Simulation summary

| crystal | system | theory | remark | Bader charge on Si at the site of attack [e] | net Bader charge on the departing H [e] |
|---|---|---|---|---|---|
| amorphous Si$_{36}$N$_{22}$C$_{28}$H$_{54}$ (SiCN:H, [H] = 39 at.%) | reaction Si-H + CH3OH → Si-OCH3 + H2 of one molecule with one Si-H bond, at one 1.5 Å bond picked for a low transition state, with the attacked Si bonded to 2 H, 1 N and 1 C, and the leaving H to 1 Si, before the molecule comes | r²SCAN+rVV10 | the glass is a bond-switching model | 2.79 | -0.68 |